1. B2 C2 Lu1 (space group P4/mbm, #127), rich: C: r2SCAN surface energy of the easiest face's lowest-energy termination at the highest allowed carbon chemical potential 1.15 J/m^2, work function of the most stable termination of the lowest-energy facet under the most C-rich conditions 5.51 eV
2. B2 C2 Gd1 (space group P4/mbm, #127), rich: C: r2SCAN surface energy of the easiest face's lowest-energy termination at the highest allowed carbon chemical potential 1.49 J/m^2, work function of the most stable termination of the lowest-energy facet under the most C-rich conditions 1.60 eV